Computed values

Experimentally, CaZn2 (Imma) has a formation enthalpy of -22.5 kcal/mol (298 K). Within r2SCAN, intermetallic CaZn2 (No. 194) is found to have a formation energy of -0.30 eV/atom.

Within r²SCAN, averaged at 300 K, zinc vanadium nitride (Zn2VN3) (No. 36) is found to have a mean hole mass of 1.22 mₑ.